First-principles data

diamond cubic Si, interstitial Nb atom, charge +2, spin 3/2, about Td symmetry, nucleus: Si with 4 Si at 2.34 to 2.44 Å and 1 Nb at 2.49 Å, 2.49 Å from the atom with the most spin, mean of 4 alike / HSE06 (remark: sensitive to the k-mesh; the isotropic part lacks core polarization) / smallest-magnitude principal value of the ²⁹Si hyperfine tensor 14.0 MHz / intermediate-magnitude principal value of the ²⁹Si hyperfine tensor 14.0 MHz / ²⁹Si A-tensor eigenvalue of greatest magnitude 14.6 MHz
quartz (SiO2) in P3_221, #154, Al-H pair (Al_Si–H_i), charge +1, spin 1/2, about C1 symmetry, nucleus: Si with 4 O at 1.60 to 1.61 Å, 3.66 Å from the atom with the most spin / HSE06 (remark: HSE06, which gave the structure, may spread the hole too far; the isotropic part lacks core polarization) / smallest-magnitude principal value of the ²⁹Si hyperfine tensor 9.07 MHz / intermediate-magnitude principal value of the ²⁹Si hyperfine tensor 10.3 MHz / ²⁹Si A-tensor eigenvalue of greatest magnitude 10.5 MHz
4H-SiC, Si self-interstitial, 4H polytype, charge -1, spin 1/2, about C1 symmetry, nucleus: Si with 4 C at 1.79 to 1.89 Å, 2.82 Å from the atom with the most spin / HSE06 (remark: this charge is never the stable one; the isotropic part lacks core polarization) / smallest-magnitude principal value of the ²⁹Si hyperfine tensor -16.3 MHz / intermediate-magnitude principal value of the ²⁹Si hyperfine tensor -16.5 MHz / ²⁹Si A-tensor eigenvalue of greatest magnitude -22.1 MHz
beta-Si3N4, Hf on the Si site, charge -1, spin 1/2, about Cs symmetry, nucleus: Si with 4 N at 1.72 to 1.74 Å, 4.6 Å from the atom with the most spin / HSE06 (remark: the isotropic part lacks core polarization) / smallest-magnitude principal value of the ²⁹Si hyperfine tensor -61.6 MHz / intermediate-magnitude principal value of the ²⁹Si hyperfine tensor -61.8 MHz / ²⁹Si A-tensor eigenvalue of greatest magnitude -72.9 MHz